Computed values

zeta-diniobium pentoxide, substitutional Re impurity at the Nb site (Re_Nb) by HSE06 -> zero phonon line (hole capture at charge +1) 2.61 eV, relaxation energy (hole capture at charge +1) 1.11 eV, mean phonon energy (hole capture at charge +1) 85 meV, lower bound on the Huang Rhys factor (hole capture at charge +1) 13.1, classical barrier to nonradiative capture (hole capture at charge +1) 0.51 eV, emission peak if radiative (hole capture at charge +1) 1.50 eV
rutile germanium(IV) oxide, substitutional Ir impurity at the Ge site (Ir_Ge) by DD-RSH-CAM -> zero phonon line (electron capture at charge +1) 3.06 eV, relaxation energy (electron capture at charge +1) 0.81 eV, mean phonon energy (electron capture at charge +1) 93 meV, lower bound on the Huang Rhys factor (electron capture at charge +1) 8.7, classical barrier to nonradiative capture (electron capture at charge +1) 1.55 eV, emission peak if radiative (electron capture at charge +1) 2.25 eV
zirconium(IV) silicate [I4_1/amd], substitutional Cr impurity at the Zr site (Cr_Zr) by DD-RSH-CAM (remark: a charge may not be stable; this method missed its lab check on levels) -> zero phonon line (hole capture at charge -2) 5.07 eV, relaxation energy (hole capture at charge -2) 1.55 eV, mean phonon energy (hole capture at charge -2) 63 meV, lower bound on the Huang Rhys factor (hole capture at charge -2) 24.7, classical barrier to nonradiative capture (hole capture at charge -2) 2.01 eV, emission peak if radiative (hole capture at charge -2) 3.53 eV
AlAs4In3 [P-43m], substitutional Pd impurity at the Al site (Pd_Al), atomically ordered alloy by HSE06 -> zero phonon line (hole capture at charge -1) 0.61 eV
zircon-type hafnium(IV) silicate, substitutional Ni impurity at the Si site (Ni_Si) by DD-RSH-CAM (remark: this method missed its lab check on levels) -> zero phonon line (hole capture at charge -2) 4.45 eV, relaxation energy (hole capture at charge -2) 1.17 eV, mean phonon energy (hole capture at charge -2) 87 meV, lower bound on the Huang Rhys factor (hole capture at charge -2) 13.5, classical barrier to nonradiative capture (hole capture at charge -2) 2.28 eV, emission peak if radiative (hole capture at charge -2) 3.27 eV
silicon carbodiimide nitride [Aea2], substitutional vanadium impurity at the C site by HSE06 (remark: this method missed its lab check on levels) -> zero phonon line (electron capture at charge +1) 3.58 eV, relaxation energy (electron capture at charge +1) 0.97 eV, mean phonon energy (electron capture at charge +1) 108 meV, classical barrier to nonradiative capture (electron capture at charge +1) 1.75 eV, emission peak if radiative (electron capture at charge +1) 2.61 eV, emission width at 300 K (electron capture at charge +1) 0.77 eV
ZnTe [F-43m], interstitial Fe by HSE06 (remark: a lower state may be missing; a charge may not be stable; the guest may have taken a host atom's site; this method missed its lab check on levels) -> zero phonon line (hole capture at charge 0) 1.91 eV, relaxation energy (hole capture at charge 0) 0.56 eV, emission peak if radiative (hole capture at charge 0) 1.35 eV, emission width at 300 K (hole capture at charge 0) 0.40 eV
Al3As4In [P-43m], substitutional Bi impurity at the In site (Bi_In), atomically ordered alloy by HSE06 -> zero phonon line (electron capture at charge +1) 1.12 eV, relaxation energy (electron capture at charge +1) 0.13 eV, mean phonon energy (electron capture at charge +1) 34 meV, lower bound on the Huang Rhys factor (electron capture at charge +1) 4.0, classical barrier to nonradiative capture (electron capture at charge +1) 1.83 eV, emission peak if radiative (electron capture at charge +1) 0.99 eV
InAl3P4 [P-43m], Ir on Al's site, an ordered alloy by HSE06 -> zero phonon line (electron capture at charge +1) 1.59 eV, relaxation energy (electron capture at charge +1) 0.16 eV, mean phonon energy (electron capture at charge +1) 36 meV, lower bound on the Huang Rhys factor (electron capture at charge +1) 4.4, classical barrier to nonradiative capture (electron capture at charge +1) 3.25 eV, emission peak if radiative (electron capture at charge +1) 1.43 eV
trigonal yttrium oxide fluoride, substitutional Br impurity at the F site (Br_F) by DD-RSH-CAM (remark: a charge may not be stable) -> zero phonon line (electron capture at charge +1) 6.29 eV, relaxation energy (electron capture at charge +1) 1.80 eV, mean phonon energy (electron capture at charge +1) 41 meV, lower bound on the Huang Rhys factor (electron capture at charge +1) 43.7, classical barrier to nonradiative capture (electron capture at charge +1) 2.81 eV, emission peak if radiative (electron capture at charge +1) 4.49 eV
rhombohedral barium metatitanate, Fe interstitial defect (Fe_i) by HSE06 (remark: a lower state may be missing; this method missed its lab check on levels) -> zero phonon line (hole capture at charge +2) 2.74 eV, relaxation energy (hole capture at charge +2) 1.24 eV, mean phonon energy (hole capture at charge +2) 66 meV, lower bound on the Huang Rhys factor (hole capture at charge +2) 18.7, classical barrier to nonradiative capture (hole capture at charge +2) 0.45 eV, emission peak if radiative (hole capture at charge +2) 1.49 eV
Bi3SbTe6 [R-3m], W interstitial defect (W_i), atomically ordered alloy by r2SCAN+rVV10 with HSE06 band edges (remark: a lower state may be missing; a charge may not be stable; this method missed its lab check on levels) -> zero phonon line (electron capture at charge +3) 0.36 eV, relaxation energy (electron capture at charge +3) 0.37 eV, mean phonon energy (electron capture at charge +3) 5 meV, lower bound on the Huang Rhys factor (electron capture at charge +3) 81.0, classical barrier to nonradiative capture (electron capture at charge +3) 0.00 eV
2H-molybdenum(IV) selenide, substitutional Cd impurity at the Mo site (Cd_Mo) by HSE06 (remark: a charge may not be stable) -> zero phonon line (hole capture at charge -2) 1.13 eV, relaxation energy (hole capture at charge -2) 0.03 eV, emission peak if radiative (hole capture at charge -2) 1.10 eV, emission width at 300 K (hole capture at charge -2) 0.09 eV